Rh2MnSi in Fm-3m, (110) surface | r2SCAN meta-GGA | work function Φ 4.70 eV
trigonal Mg₂Rh₃Sc(101̄0) slab in P3̄m1 | r2SCAN meta-GGA | work function Φ 3.98 eV
tetragonal B₂LuRh₂(112) slab in I4/mmm | r2SCAN meta-GGA | work function Φ 4.23 eV
rhombohedral C₂NaO₂TaTi₂(011̄8) slab in R3̄m | r2SCAN meta-GGA | work function Φ 2.82 eV
CaNi2Rh3 in P6/mmm, (21-30) surface, no spin | r2SCAN meta-GGA | work function Φ 3.83 eV
tetragonal Ni₃P(110) slab, no spin | r2SCAN meta-GGA | work function Φ 4.82 eV
tetragonal AlNiPt₆(112) slab in P4/mmm | r2SCAN meta-GGA | work function Φ 5.37 eV
monoclinic Ag₃CuPt₄(110) slab in P2/m | r²SCAN+rVV10 | work function Φ 5.00 eV